Computed values

[DFT-PBE] Pb4Se3S (Pm-3m): E_f = -0.55 eV/atom